Calculated properties

crystal & method & remark & result \\
\hline
surface reaction Si(CH3)(OH)_ads → CH3_ads + SiOH_ads over Ru(0001) & harmonic transition-state theory on optB88-vdW//rev-vdW-DF2 & the same calculation in rev-vdW-DF2 missed its lab check on barriers & log10 k_fwd (s⁻¹) at 200 °C 8.5; log10 k_fwd (s⁻¹) at 300 °C 9.3; log10 k_fwd (s⁻¹) at 400 °C 9.8; lg(k_rev/s⁻¹) at 300 °C, site-normalised, unit coverages 6.4 \\
the reaction MoO(OH)I2* → MoO2I2* + H* on Mo(110) & harmonic transition-state theory on r²SCAN+rVV10//rev-vdW-DF2 & the same calculation in rev-vdW-DF2 missed its lab check on barriers & log10 k_fwd (s⁻¹) at 200 °C 8.0; log10 k_fwd (s⁻¹) at 300 °C 8.8; log10 k_fwd (s⁻¹) at 400 °C 9.4; lg(k_rev/s⁻¹) at 300 °C, site-normalised, unit coverages -2.1 \\
the reaction Zn(C2H5)* + RhCl(CO)2* → Zn(C2H5)Cl* + Rh(CO)2* on Rh(111) & harmonic transition-state theory on RPBE//rev-vdW-DF2 & no saddle was found on the path; a reactant or product has no intact minimum & 200 °C forward rate constant per site at unit coverages, log10(k/s⁻¹) 9.4; 300 °C forward rate constant per site at unit coverages, log10(k/s⁻¹) 10.1; 400 °C forward rate constant per site at unit coverages, log10(k/s⁻¹) 10.6 \\